Al3Ni7 [C2/m] by DFT (r2SCAN) → net spin moment 0.00 Bohr magnetons per atom
CdHg2TeSe2 [Cmc2_1] by r2SCAN+rVV10 → net spin moment 0.00 Bohr magnetons per atom
WTi3 [P2_1/m] by PBEsol+DMFT at 600 K with a fixed double counting, paramagnetic → DMFT bandgap E_g in the PM phase 0.0 eV, mass renormalisation factor within DMFT 1.17, DMFT Sommerfeld coefficient C_el/T per formula unit 17.5 mJ/(mol K²), maximum instantaneous local moment along a single axis (DMFT) 1.66 Bohr magnetons, maximum persistent local magnetic moment along one axis in the paramagnetic state (DMFT) 0.20 Bohr magnetons
BiYO4(110) surface [P2/c] by DFT (r2SCAN) → surface energy 1.02 J/m2
HgTl2SiSe4 [I-42m] by DFT (r2SCAN) → density 7.14 g/cm³, energy relative to competing phases 9 meV per atom, cohesive energy 2.91 eV atom⁻¹; vs experimental value: density 7.39 g/cm³ (tetragonal, X-ray density)
CdBeS2 [I-42d] by an optimally tuned hybrid (PBE-based) → tuned SR EXX fraction 31.2 %, Wannier spread Ω of the orbital used for tuning 2.57 Å²
Sn2Ga6Fe [Amm2] by DFT (r2SCAN) → density 7.00 g/cm³, energy relative to competing phases 130 meV per atom, cohesive energy 3.05 eV atom⁻¹, DOS at the Fermi level 0.37 per eV per atom
CuCrO2 (copper(I) chromite) [P6_3/mmc] by r2SCAN+U+rVV10 → bulk modulus B_0 174 GPa; vs experimental value: CuCrO2 (delafossite, R-3m): bulk modulus 156 GPa (powder, 298 K, 3rd-order Birch-Murnaghan fit, high-pressure XRD)